Simulation summary

| crystal | space group | case | theory | remark | result |
|---|---|---|---|---|---|
| rhombohedral CoAg | R3̄m | - | DFT-PBE | - | density of states within about 0.2 eV of the Fermi level 1.021 states/eV per atom; mean Fermi velocity 3.431 10⁵ m/s; spin polarisation near the Fermi level -72.97 %; largest spin moment on one atom 1.751 μB |
| tetragonal KCo₂SbAs | I4mm | (100) face, 3.8 Å film | DFT-PBEsol | - | density of states within about 0.2 eV of the Fermi level 1.339 states/eV per atom |
| orthorhombic La₃Sc | Imm2 | (100) face, 3.6 Å film | r2SCAN+D3(BJ)-ATM | - | density of states within about 0.2 eV of the Fermi level 2.423 states/eV per atom |
| orthorhombic Pt₂GeSi | Pmn2₁ | (010) face, 11.6 Å film | DFT-PBE | - | density of states within about 0.2 eV of the Fermi level 0.293 states/eV per atom |
| orthorhombic IrCo₂Al | Immm | - | DFT-PBE | - | density of states within about 0.2 eV of the Fermi level 1.016 states/eV per atom; mean Fermi velocity 2.375 10⁵ m/s; spin polarisation near the Fermi level -54.75 %; largest spin moment on one atom 1.578 μB |
| trigonal HfSeTe | P3m1 | two-dimensional crystal, 4 layers | LDA+SOC | - | density of states within about 0.2 eV of the Fermi level 0.245 states/eV per atom |
| tetragonal In | I4/mmm | - | DFT-PBE | - | density of states within about 0.2 eV of the Fermi level 0.449 states/eV per atom; mean Fermi velocity 15.33 10⁵ m/s |
| orthorhombic TaVP₂ | Imm2 | (010) face, 6.6 Å film | DFT-r2SCAN | - | density of states within about 0.2 eV of the Fermi level 0.537 states/eV per atom |
| orthorhombic Ta₂MoCN₂ | Amm2 | (010) face, 13.6 Å film | DFT-PBEsol | - | density of states within about 0.2 eV of the Fermi level 0.492 states/eV per atom |
| monoclinic PdNiGe₂ | P2₁/m | - | AM05 | - | density of states within about 0.2 eV of the Fermi level 0.347 states/eV per atom |
| W | - | (111) face, 6.4 Å film | DFT-r2SCAN | - | density of states within about 0.2 eV of the Fermi level 0.835 states/eV per atom |
| orthorhombic SnSi₂CGe₂ | Imm2 | (100) face, 7.2 Å film | DFT-PBEsol | - | density of states within about 0.2 eV of the Fermi level 0.273 states/eV per atom |
| Li2Si | R-3m | - | DFT-PBEsol | - | density of states within about 0.2 eV of the Fermi level 0.179 states/eV per atom |
| tetragonal NbNiAl₂ | I4̄m2 | (100) face, 3.8 Å film | DFT-r2SCAN | doubtful | density of states within about 0.2 eV of the Fermi level 0.490 states/eV per atom |
| hexagonal NbC | P6₃/mmc | (101̄0) face, 12.8 Å film | DFT-PBEsol | - | density of states within about 0.2 eV of the Fermi level 0.492 states/eV per atom |
| hexagonal HfMoN₂ | P6̄m2 | - | DFT-PBE | - | density of states within about 0.2 eV of the Fermi level 0.425 states/eV per atom; mean Fermi velocity 4.788 10⁵ m/s |